Simulation summary

1. NNbTa (P-3m1), neutral H in an interstitial position, 24-atom cell: optB88-vdW DOS within ~0.4 eV of E_F 0.436 states/eV per atom